Computed values

[r2SCAN+D3(BJ)] C6H12AgN2O8 (P-1), at 4 GPa: atomic volume = 7.8 Å3/atom
[r2SCAN+D3(BJ)] Bi4STe5 (Cm): hole effective mass (harmonic mean over directions) = 0.184 mₑ
[HSE06] Ir2Ti2SiGe (P21/m, monoclinic), pressurized to 8 GPa: atomic volume = 14.3 Å3/atom
[PET-OMat-S+D3(BJ) (machine-learned potential)] niobium arsenide (NbAs) (I41md, tetragonal), shear strain of +2.25% between the [001] and [110] directions: energy relative to the unstrained structure = 2.863 meV atom⁻¹, τ_shear = 2.296 GPa
[LDA] Fe5Ge (P-3m1, trigonal): total magnetic moment per atom = 1.58 μB/atom
[LDA] SnCo2Pt5 (I4/mmm, tetragonal) (remark: doubtful: it includes the strain energy of another functional's geometry): E_f = -0.17 eV per atom
[LDA (VWN)] AlPt8 (I4/mmm, tetragonal): electronic density of states near the Fermi level (within about 0.2 eV) = 0.918 states/eV per atom
[LDA] Hf6Co4Cu5Au (Amm2), at 16 GPa: electronic density of states near the Fermi level (within about 0.4 eV) = 0.685 states/eV per atom
[r2SCAN] Au5Mn3 (P4/mmm, tetragonal): calculated E_g = 0.00 eV
[PBEsol] Ru2VCr2N5 (R3m) (remark: doubtful): total magnetic moment per atom = 0.36 μB/atom
[MACE-MPA-0 (machine-learned potential)] SnTaBa2O6 (P4/mmm, tetragonal): atomic volume = 15.0 Å3/atom
[HSE06+D3] iodine pentafluoride (IF5) (Cmc21, orthorhombic), pressurized to 4 GPa: cell length a = 6.211 angstrom, b-axis length = 6.589 angstrom, cell parameter along the c axis = 8.174 angstrom, D_calc = 4.406 g cm⁻³, mean distance to the closest neighbouring atom = 1.861 angstrom, shortest I–neighbor distance in the first coordination shell = 1.813 angstrom; vs measured: IF5 (C2/c) at ambient pressure: density 3.75 g/cm³ (273 K)
[WC] cubic perovskite potassium trifluorozincate, biaxially strained by -1.2% in the (110) plane (remark: doubtful): hole effective mass (harmonic mean over directions) = 1.109 mₑ
[r2SCAN] Cu2Ir7Sr3 (R-3m, rhombohedral), pressurized to 2.5 GPa: atomic volume = 17.6 Å3/atom
[PBEsol] GaAlNp (P6/mmm, hexagonal): total magnetic moment per atom = 1.17 μB/atom
[r2SCAN] Au4RhSc5 (P4/mmm, tetragonal): E_f = -0.91 eV per atom